* YAgF4 in I4_1/amd: DFT (r2SCAN) bulk modulus 92 GPa
* YCu2Ge2 in I4/mmm: DFT (r2SCAN) electrons per atom (filled shells, Y 4d) 2.2, band centre from the Fermi level (filled shells, Y 4d) -2.89 eV, electrons per atom (filled shells, Cu 3d) 9.7, band centre from the Fermi level (filled shells, Cu 3d) -3.65 eV, electrons per atom (filled shells, Ge 4s) 1.4, band centre from the Fermi level (filled shells, Ge 4s) -9.45 eV